DFT results

At the TM level, NbCoSi (P4/nmm, #129) shows a density of states within about 0.2 eV of the Fermi energy of 0.479 states/eV per atom. At the AM05 level, Sc3AuAl2 (P4/mmm, #123) shows a density of states within about 0.2 eV of the Fermi energy of 0.754 states/eV per atom. According to LDA, the (110) surface plane of CoNi3Cu2 (P4mm, #99) (film thickness 3.5 Å) has a density of states within about 0.2 eV of the Fermi energy of 1.467 states/eV per atom and a maximum local spin moment of 1.820 Bohr magnetons. At the v2-sregTM level, the (100) surface plane of CaPt2GaSn (P4/nmm, #129) (film thickness 8.5 Å) shows a density of states within about 0.2 eV of the Fermi energy of 0.545 states/eV per atom. At the vdW-DF2 level, the (010) surface plane of Ta3WMo (C2/m, #12) (film thickness 4.5 Å) shows a density of states within about 0.2 eV of the Fermi energy of 1.298 states/eV per atom. According to vdW-DF2, LaZn2As2 (P-3m1, #164) has a density of states within about 0.2 eV of the Fermi energy of 0.403 states/eV per atom. At the optB86b-vdW level, a (110)-oriented film of TiNiGe (approximately 8 Å thick, indexed in the ordered unit cell, with Sn on the outermost Ge sites) shows a density of states within about 0.2 eV of the Fermi energy of 0.698 states/eV per atom. At the SOGGA level, a (001)-oriented film of TiNiCu2 (film thickness ca. 10 Å, Miller indices {001} in the underlying tetragonal lattice, Ag substitution at the outermost Cu positions) shows a density of states within about 0.2 eV of the Fermi energy of 0.655 states/eV per atom. According to r²SCAN, BaGaSbF (P4/nmm, #129) has a density of states within about 0.2 eV of the Fermi energy of 0.177 states/eV per atom. At the HSE level, the (100) surface of V7Cr (I4/mmm) (8.3 Å film) shows a density of states within about 0.2 eV of the Fermi energy of 0.934 states/eV per atom. According to r²SCAN, a (10-10)-oriented film of CuIn (thickness of about 11 Å, with substitution of the outermost In by Sn) has a density of states within about 0.2 eV of the Fermi energy of 0.336 states/eV per atom. According to HSE, the (010) surface plane of Sc3As2S (Immm, #71) (film thickness 5.3 Å) has a density of states within about 0.2 eV of the Fermi energy of 0.292 states/eV per atom. According to GGA-PBEsol, the (001) surface plane of Fe2GeO5 (Cmcm, #63) (film thickness 4.7 Å) has a density of states within about 0.2 eV of the Fermi energy of 0.228 states/eV per atom, a near-EF spin polarization of -10.70 % and a maximum local spin moment of 2.518 Bohr magnetons. At the TM level, the (101) surface plane of YB4 (P4/mbm, #127) (film thickness 5.2 Å) shows a density of states within about 0.2 eV of the Fermi energy of 0.294 states/eV per atom. According to BEEF-vdW, Pt5Pd3 (P4/mmm, #123) has a density of states within about 0.2 eV of the Fermi energy of 1.924 states/eV per atom. According to optB86b-vdW, the (010) surface plane of HfCrSi (Pnma, #62) (film thickness 6.8 Å) has a density of states within about 0.2 eV of the Fermi energy of 0.709 states/eV per atom. At the HSE level, the (10-10) surface plane of HfTiGe (P-62m, #189) (film thickness 12.1 Å) shows a density of states within about 0.2 eV of the Fermi energy of 0.569 states/eV per atom. According to optB88-vdW, the (010) surface plane of Ca3Zn2Ge4 (C2/m, #12) (film thickness 8.4 Å) has a density of states within about 0.2 eV of the Fermi energy of 0.351 states/eV per atom. According to optB88-vdW, the (11-20) surface plane of Sc3C (R-3m, #166) (film thickness 9.8 Å) has a density of states within about 0.2 eV of the Fermi energy of 1.162 states/eV per atom. According to r²SCAN+rVV10, a 2D slab of VSe5 (Cmcm, #63) (2-layer slab) (remark: doubtful: the k-mesh, or the interpolation on it, may be too coarse) has a density of states within about 0.2 eV of the Fermi energy of 0.090 states/eV per atom. According to r²SCAN+SOC, the (100) surface plane of BaAgSn (P4/nmm, #129) (film thickness 4.9 Å) (remark: doubtful) has a density of states within about 0.2 eV of the Fermi energy of 0.469 states/eV per atom. According to LDA, the (110) surface plane of LaSc2Al3 (P4/mmm, #123) (film thickness 9.8 Å) has a density of states within about 0.2 eV of the Fermi energy of 0.645 states/eV per atom. At the r²SCAN+rVV10 level, the (100) surface plane of VNi5 (Cmmm, #65) (film thickness 5.2 Å) shows a density of states within about 0.2 eV of the Fermi energy of 1.201 states/eV per atom. According to HSE, the (100) surface of MnFe2Ni3 (P4/nmm) (5.2 Å film) has a density of states within about 0.2 eV of the Fermi energy of 0.313 states/eV per atom, a near-EF spin polarization of -29.46 % and a maximum local spin moment of 4.218 Bohr magnetons. According to HSE, the (100) surface plane of GeSiC (I-4m2, #119) (film thickness 6.6 Å) has a density of states within about 0.2 eV of the Fermi energy of 0.140 states/eV per atom. At the r²SCAN level, the (110) surface of V3GaC (Cmcm) (5.7 Å film) shows a density of states within about 0.2 eV of the Fermi energy of 0.844 states/eV per atom. At the optB88-vdW level, MoGeSi (P4/nmm, #129) shows a density of states within about 0.2 eV of the Fermi energy of 0.134 states/eV per atom. According to r²SCAN+D3(BJ)-ATM, the (100) surface plane of Pd6CuAl2 (Fmmm, #69) (film thickness 8.0 Å) has a density of states within about 0.2 eV of the Fermi energy of 0.311 states/eV per atom. According to HSE12s, the (110) surface plane of MoCu5 (P4/mmm, #123) (film thickness 7.2 Å) has a density of states within about 0.2 eV of the Fermi energy of 0.350 states/eV per atom. At the vdW-DF-C09 level, the (10-10) surface plane of Ca2HfIr3 (P6_3/mmc, #194) (film thickness 4.9 Å) shows a density of states within about 0.2 eV of the Fermi energy of 0.782 states/eV per atom. According to mTASK, the (11-20) surface plane of BaAuO2 (P6_3/mmc, #194) (film thickness 10.5 Å) (remark: doubtful: a missing or small moment may come from starting with too little spin, or none) has a density of states within about 0.2 eV of the Fermi energy of 1.633 states/eV per atom. According to HSE03, the (100) surface plane of SrRuRhP2 (I-4m2, #119) (film thickness 3.9 Å) (remark: doubtful) has a density of states within about 0.2 eV of the Fermi energy of 0.503 states/eV per atom.